We ran r2SCAN on HSE06 geometries on In on Ga's site next to Mn on Ga's site in wurtzite GaN (space group P63mc) (charge +1, spin 3/2, about C1 symmetry, nucleus: Ga with 4 N at 1.93 to 2.00 Å, 3.15 Å from the atom with the most spin) and found that its e²qQ/h for ⁶⁹Ga is 15.5 MHz and its atomic spin population (Voronoi partitioning) is 0.007 electrons.